DFT results

- tetragonal ordered In₀.₅Al₀.₅P [No. 115], O interstitial defect: HSE06 hybrid DFT (remark: a lower state may be missing; this method missed its lab check) highest stable defect charge state 0.00 e, q_min (lowest stable charge state) -2 e
- cubic ordered Mg₀.₇₅Cd₀.₂₅Te [No. 215], substitutional N on the Te site, ordered alloy: r2SCAN+rVV10 with HSE06 band edges (remark: a further charge may be stable; this method missed its lab check) highest stable defect charge state 0.00 e, q_min (lowest stable charge state) -1 e